DFT results

Task: estimate the DFT (r2SCAN) result for orthorhombic CoPt5 (space group Amm2, orthorhombic).
Answer: elastic tensor component C44 95.6 GPa, elastic tensor component C55 -0.7 GPa and elastic tensor component C66 76.0 GPa

Task: estimate the DFT (r2SCAN) result for monoclinic Y2Pt3 (space group C2/m, monoclinic).
Answer: elastic tensor component C44 67.0 GPa, elastic tensor component C55 27.7 GPa, elastic tensor component C66 47.6 GPa, elastic tensor component C15 2.8 GPa, elastic tensor component C25 1.5 GPa and elastic tensor component C35 -6.1 GPa

Task: estimate the DFT (r2SCAN) result for orthorhombic ScGa (space group Cmmm, orthorhombic).
Answer: elastic tensor component C11 137 GPa, elastic tensor component C12 70.2 GPa, elastic tensor component C13 49.9 GPa, elastic tensor component C22 118 GPa, elastic tensor component C23 71.8 GPa and elastic tensor component C33 124 GPa

Task: estimate the DFT (r2SCAN) result for orthorhombic YNi4Al (space group Cmmm, orthorhombic).
Answer: elastic tensor component C44 56.1 GPa, elastic tensor component C55 95.9 GPa and elastic tensor component C66 60.5 GPa

Q: What does DFT (r2SCAN) give for monoclinic NiGa2S4 (nickel gallium sulfide) (space group C2, monoclinic)?
A: The elastic tensor component C44 is 42.7 GPa, the elastic tensor component C55 is 29.6 GPa, the elastic tensor component C66 is 35.5 GPa, the elastic tensor component C15 is -10.0 GPa, the elastic tensor component C25 is -3.0 GPa and the elastic tensor component C35 is 7.5 GPa.

Q: What does DFT (r2SCAN) give for monoclinic PuH2CP2O6 (space group C2/m, monoclinic)?
A: The elastic tensor component C46 is 6.1 GPa.

Task: estimate the DFT (r2SCAN) result for orthorhombic Hf2ZrFe4Si4 (space group Immm, orthorhombic).
Answer: elastic tensor component C11 248 GPa, elastic tensor component C12 124 GPa, elastic tensor component C13 99.8 GPa, elastic tensor component C22 254 GPa, elastic tensor component C23 63.1 GPa and elastic tensor component C33 312 GPa

Q: What does r2SCAN+rVV10 give for orthorhombic Cs2NaGdP2 (space group Ibam, orthorhombic)?
A: The elastic tensor component C11 is 48.1 GPa, the elastic tensor component C12 is 17.0 GPa, the elastic tensor component C13 is 8.2 GPa, the elastic tensor component C22 is 39.3 GPa, the elastic tensor component C23 is 16.3 GPa and the elastic tensor component C33 is 52.1 GPa.

Q: What does DFT (r2SCAN) give for orthorhombic Ni5CuAl6 (space group Cmmm, orthorhombic)?
A: The elastic tensor component C44 is 130 GPa, the elastic tensor component C55 is 131 GPa and the elastic tensor component C66 is 41.7 GPa.

Task: estimate the DFT (r2SCAN) result for hexagonal Ca2Cu3Ga6 (space group P-62m, hexagonal).
Answer: elastic tensor component C11 128 GPa, elastic tensor component C12 58.5 GPa, elastic tensor component C13 45.4 GPa, elastic tensor component C33 114 GPa and elastic tensor component C44 37.6 GPa

Task: estimate the DFT (r2SCAN) result for orthorhombic Y3Au4Al4 (space group Immm, orthorhombic).
Answer: elastic tensor component C44 43.3 GPa, elastic tensor component C55 42.5 GPa and elastic tensor component C66 74.9 GPa

Task: estimate the r2SCAN+U+rVV10 result for triclinic CrSO4·5H2O (space group P-1, triclinic).
Answer: elastic tensor component C44 11.8 GPa, elastic tensor component C55 18.5 GPa, elastic tensor component C66 18.3 GPa, elastic tensor component C14 0.7 GPa, elastic tensor component C15 -1.6 GPa and elastic tensor component C16 4.5 GPa

Task: estimate the r2SCAN+rVV10 result for monoclinic Tl4S3 (space group P2_1/c, monoclinic).
Answer: elastic tensor component C44 6.7 GPa, elastic tensor component C55 15.5 GPa, elastic tensor component C66 7.5 GPa, elastic tensor component C15 -1.6 GPa, elastic tensor component C25 -4.3 GPa and elastic tensor component C35 -0.4 GPa

Q: What does r2SCAN+U give for monoclinic LuNiO3 (lutetium nickelate) (space group P2_1/c, monoclinic)?
A: The elastic tensor component C44 is 115 GPa, the elastic tensor component C55 is 80.5 GPa, the elastic tensor component C66 is 103 GPa, the elastic tensor component C15 is -0.8 GPa, the elastic tensor component C25 is -4.2 GPa and the elastic tensor component C35 is 7.8 GPa.

Task: estimate the r2SCAN+rVV10 result for Sn3SbTe4 (space group I4/mmm).
Answer: elastic tensor component C11 112 GPa, elastic tensor component C12 16.3 GPa, elastic tensor component C13 12.8 GPa, elastic tensor component C33 123 GPa, elastic tensor component C44 4.7 GPa and elastic tensor component C66 5.3 GPa

Q: What does r2SCAN+U give for cubic Co2Pt2O7 (space group Fd-3m, cubic)?
A: The elastic tensor component C11 is 331 GPa, the elastic tensor component C12 is 92.2 GPa and the elastic tensor component C44 is 74.5 GPa.

Task: estimate the r2SCAN+U result for monoclinic Mn2FeSbO6 (space group P2_1/c, monoclinic).
Answer: elastic tensor component C46 -0.5 GPa

Task: estimate the DFT (r2SCAN) result for tetragonal Pd5Cu2Au (space group I4/mmm, tetragonal).
Answer: elastic tensor component C11 264 GPa, elastic tensor component C12 108 GPa, elastic tensor component C13 158 GPa, elastic tensor component C33 211 GPa, elastic tensor component C44 76.0 GPa and elastic tensor component C66 23.7 GPa

Q: What does r2SCAN+rVV10 give for C12H10Cl2N4Zn (space group C2/c)?
A: The elastic tensor component C11 is 18.0 GPa, the elastic tensor component C12 is 15.5 GPa, the elastic tensor component C13 is 12.6 GPa, the elastic tensor component C22 is 25.3 GPa, the elastic tensor component C23 is 22.3 GPa and the elastic tensor component C33 is 44.7 GPa.

Q: What does r2SCAN+rVV10 give for triclinic C18H28N4O8 (space group P-1, triclinic)?
A: The elastic tensor component C44 is 14.3 GPa, the elastic tensor component C55 is 17.9 GPa, the elastic tensor component C66 is 10.2 GPa, the elastic tensor component C14 is -0.5 GPa, the elastic tensor component C15 is 2.6 GPa and the elastic tensor component C16 is -7.1 GPa.

Q: What does DFT (r2SCAN) give for orthorhombic NbRuPdPt (space group Pmmm, orthorhombic)?
A: The elastic tensor component C44 is 161 GPa, the elastic tensor component C55 is 162 GPa and the elastic tensor component C66 is 161 GPa.

Q: What does DFT (r2SCAN) give for monoclinic CuCrO4 (copper(II) chromate) (space group C2/c, monoclinic)?
A: The elastic tensor component C44 is 3.0 GPa, the elastic tensor component C55 is 54.4 GPa, the elastic tensor component C66 is 12.8 GPa, the elastic tensor component C15 is -4.6 GPa, the elastic tensor component C25 is 5.6 GPa and the elastic tensor component C35 is -15.9 GPa.

Q: What does DFT (r2SCAN) give for tetragonal ScIn4 (space group I4/m, tetragonal) (remark: elastically unstable)?
A: The elastic tensor component C11 is 54.1 GPa, the elastic tensor component C12 is 70.6 GPa, the elastic tensor component C13 is 47.5 GPa, the elastic tensor component C33 is 78.8 GPa, the elastic tensor component C44 is 8.3 GPa and the elastic tensor component C66 is 14.1 GPa.

Q: What does DFT (r2SCAN) give for hexagonal Sr5Al5Ge (space group P-6m2, hexagonal)?
A: The elastic tensor component C11 is 70.2 GPa, the elastic tensor component C12 is 23.2 GPa, the elastic tensor component C13 is 22.4 GPa, the elastic tensor component C33 is 74.9 GPa and the elastic tensor component C44 is 21.9 GPa.

Task: estimate the r2SCAN+rVV10 result for orthorhombic Y4Bi3As (space group Cmmm, orthorhombic).
Answer: elastic tensor component C44 29.0 GPa, elastic tensor component C55 68.2 GPa and elastic tensor component C66 28.6 GPa

Q: What does DFT (r2SCAN) give for tetragonal Ca2Pt4SnGe3 (space group P-4m2, tetragonal)?
A: The elastic tensor component C11 is 148 GPa, the elastic tensor component C12 is 70.9 GPa, the elastic tensor component C13 is 112 GPa, the elastic tensor component C33 is 172 GPa, the elastic tensor component C44 is 33.0 GPa and the elastic tensor component C66 is 8.0 GPa.

Task: estimate the r2SCAN+U result for monoclinic Na2ZnCoF6 (space group P2_1/c, monoclinic).
Answer: elastic tensor component C46 0.7 GPa

Q: What does DFT (r2SCAN) give for hexagonal Ca3IrN3 (space group P6_3/m, hexagonal)?
A: The elastic tensor component C11 is 138 GPa, the elastic tensor component C12 is 86.4 GPa, the elastic tensor component C13 is 43.2 GPa, the elastic tensor component C33 is 214 GPa and the elastic tensor component C44 is 52.6 GPa.

Task: estimate the DFT (r2SCAN) result for orthorhombic V2Ni3Pd (space group Pmm2, orthorhombic).
Answer: elastic tensor component C44 140 GPa, elastic tensor component C55 59.8 GPa and elastic tensor component C66 136 GPa

Q: What does r2SCAN+rVV10 give for orthorhombic Pd2S3 (space group Pmmn, orthorhombic) (remark: elastically unstable)?
A: The elastic tensor component C44 is 5.4 GPa, the elastic tensor component C55 is -1.6 GPa and the elastic tensor component C66 is 42.3 GPa.

Task: estimate the DFT (r2SCAN) result for monoclinic Na2Sn(C2O4)2 (space group C2/c, monoclinic).
Answer: elastic tensor component C44 22.9 GPa, elastic tensor component C55 19.4 GPa, elastic tensor component C66 16.5 GPa, elastic tensor component C15 -3.8 GPa, elastic tensor component C25 -8.6 GPa and elastic tensor component C35 -3.8 GPa

Task: estimate the DFT (r2SCAN) result for Ca2Au3Zn2 (space group C2/m).
Answer: elastic tensor component C46 -6.2 GPa